Compound  Space group  Case  Method  Remark  E$_{kink}$ [meV]  Estimated mean separation of thermally excited kinks (25 °C, independent-kink approximation) [nm]  Estimated mean separation of thermally excited kinks (200 °C, independent-kink approximation) [nm]  Estimated mean separation of thermally excited kinks (400 °C, independent-kink approximation) [nm]
iridium (Ir)  #225  kink in the close-packed type-B ledge, whose riser is a triangular microfacet, on the (111) surface, derived from the unreconstructed high-index (17 19 9) face with one kink every 12.2 Å and 7.8 Å wide terraces  RPBE on rescaled PBEsol geometries  the same calculation in r2SCAN+rVV10 missed its lab check; not converged with the slab's thickness or the k-mesh  308  22000  260  28